Calculated properties

Within the study of adsorption in HSE06+D4 (starting from r2SCAN's structures), a (031) slab of CoNi2Si6 [#71] is found to have a H adsorption energy (HSE06+D4) of -0.21 eV, a S adsorption energy (HSE06+D4) of -1.10 eV and an E_ads(H) − E_ads(S) (HSE06+D4) of 0.89 eV.
Within DFT-r2SCAN, the H_i defect in ZrTi2N3 [#12] is found to have an Eb of one added H atom of -1.88 eV, a change in cell volume induced by one extra hydrogen atom of 3.0 Å3 and a M_tot(host cell + one H atom) − M_tot(host cell) of 0.00 μ_B.
Within DFT-r2SCAN, Zr2FeAl3 [#166] is found to have a D_calc of 5.20 g cm⁻³, a decomposition energy ΔEd (compound minus competing phases) of 6 meV per atom, an E_coh of 4.97 eV/atom and an electronic DOS g(EF) of 0.74 per eV per atom.
ErPt [P63/mmc] was studied in DFT-PBEsol, where its mean E_vac for a set of vacancies equals 2.10 eV.
The Na_Ba defect in Ba3PtZrSe4S2 [#9] was studied in the study of a defect (r2SCAN, against HSE06's band edges, with one trapped carrier's self-interaction removed), where its E_form (mid-gap Fermi level, growth conditions favoring the defect) equals 0.24 eV.
bismite (bismuth oxide) was studied in r2SCANh, where its theoretical smallest direct gap equals 3.66 eV, its D_calc equals 9.28 g cm⁻³ and its decomposition energy ΔEd (compound minus competing phases) equals -41 meV per atom. Measurements on it find a density of 9.371 g/cm³ (α (bismite), 298 K, X-ray density). Measurements on Bi2O3 (β, tetragonal, P-421c) find a band gap of 2.58 eV.
A (111) slab of Ir2FeAl [#225] was studied in DFT-r2SCAN, where its surface energy γ equals 2.70 J m⁻².
Pr2VO4(AsO4) [#119] was studied in r2SCAN+rVV10, where its formation energy per atom equals -2.94 eV/atom.
Ge3Se5 [P-3m1] was studied in DFT-r2SCAN, where its formation energy per atom equals -0.17 eV/atom.
Within r2SCAN+rVV10, ordered Mg0.8Cd0.2Te0.2Se0.8 [#44] is found to have a bulk modulus B of 48 GPa.
Within HSE06+D3, Bi3Al3Mo2Se13 [P312] (no spin) is found to have a theoretical band gap of 1.07 eV.
The Cd_In defect in SrIn2S4 (strontium indium sulfide) [#66] was studied in r2SCAN+rVV10, against HSE06's band edges, where its donor level below the CBM equals 2.51 eV, its acceptor energy level EA measured from the top of the valence band equals 0.75 eV, its photon energy at the acceptor emission maximum equals 2.15 eV and its classical capture barrier equals 2.44 eV.